ωB97M-V//ωB97X-D3(BJ) run on gas-phase ion-pair formation e⁻ + GeMeI2 → GeI2⁻ + CH3⁺ + e⁻ (remark: not checked against measurements) finished: thermochemical threshold at 0 K = 9.25 eV